Q: What does PBEsol give for molybdenum at the indium position in delafossite CuInO2 (R-3m) (1/7 substitution) (remark: doubtful)?
A: The calculated widest gap near the Fermi level is 0.576 eV.

Q: What does MACE-MPA-0 (machine-learned potential) give for Ba2Pd4AuSn3 (P-4m2)?
A: The elastic constant C11 is 87.46 GPa, the elastic constant C12 is 31.71 GPa, the elastic constant C13 is 52.99 GPa, the elastic constant C33 is 75.16 GPa and the elastic constant C44 is -51.77 GPa.

Task: estimate the PBEsol result for WO2(110) (Fm-3m) (3.5 Å thick film).
Answer: density of states within about 0.2 eV of the Fermi level 0.772 states/eV per atom

Q: What does PBEsol give for Mg2ScZn(100) (I4/mmm) (9.0 Å thick film)?
A: The work function is 3.69 eV.

Q: What does r²SCAN give for Sr3Zn2Sn4(010) (C2/m) (9.3 Å thick film)?
A: The surface energy is 0.67 J/m2.

Q: What does N12 give for lutetium at the hafnium position (site 2 of 2) in Hf3N4 (C2/m) (1/12 substitution) (remark: doubtful: the moment doesn't fit the electron count, so bands are partly filled on this k-mesh)?
A: The net spin moment of the cell is 0.624 μB and the largest spin moment on one atom is 0.063 μB.

Q: What does r²SCAN give for MnFe4(010) (Fmmm) (3.9 Å thick film) (remark: doubtful)?
A: The work function is 4.84 eV.

Q: What does vdW-DF-C09 give for arsenic at the copper position in chalcopyrite CuAlS2 (1/10 substitution) (remark: doubtful: it includes the strain energy of another functional's geometry)?
A: The substitution energy is 2.68 eV.

Task: estimate the r²SCAN result for the (110) surface of BeCdO2 (I-42d) (4.9 Å film).
Answer: ionization potential 5.88 eV

Q: What does LDA give for Fe substituting for In in InTe (Fm-3m) (1 in 16) (remark: doubtful: it includes the strain energy of another functional's geometry)?
A: The substitution energy is 1.87 eV.

Q: What does SCAN give for AgHg2InSe4 (I-42m) (remark: doubtful: it includes the strain energy of another functional's geometry)?
A: The formation energy is -0.33 eV/atom.

Q: What does AM05 give for Rb2PdH4(100) (P42/mnm) (5.8 Å thick film)?
A: The ionization potential is 4.11 eV.